BaMg5Zn2 (Immm); DFT-r2SCAN; formation energy per atom -0.13 eV per atom
Rh7SnBi2Te2 (C2/m); DFT-r2SCAN; formation energy per atom -0.23 eV per atom
Mg8Ga2Sn (C2/m); DFT-r2SCAN; formation energy per atom -0.11 eV per atom
CeCo5P3 (Pnma); DFT-r2SCAN; formation energy per atom -0.74 eV per atom
Sc2Fe2Co15 (R-3m); DFT-r2SCAN; formation energy per atom -0.09 eV per atom
La2Si2O7 (C2/m); DFT-r2SCAN; formation energy per atom -3.43 eV per atom
GaCr2Te4 (Fd-3m); r2SCAN+rVV10; formation energy per atom -0.41 eV per atom
Hf2AlN (R-3m); DFT-r2SCAN; formation energy per atom -1.10 eV per atom
TlIr2F11 (Ibam); DFT-r2SCAN; formation energy per atom -1.72 eV per atom
Na6NpO6 (R-3); DFT-r2SCAN; formation energy per atom -2.21 eV per atom
FeNi2Rh (P4/mmm); DFT-r2SCAN; formation energy per atom -0.14 eV per atom
Ba2Ca3InAl5 (P-6m2); DFT-r2SCAN; formation energy per atom -0.37 eV per atom
Na3Y2CrO6 (C2/m); r2SCAN+U; formation energy per atom -2.78 eV per atom
Y8CuSe7 (Fm-3m); DFT-r2SCAN; formation energy per atom -1.82 eV per atom
PdSCl2 (P-1); r2SCAN+rVV10; formation energy per atom -0.53 eV per atom
Mn2Pd3Au4 (C2/m); DFT-r2SCAN; formation energy per atom -0.32 eV per atom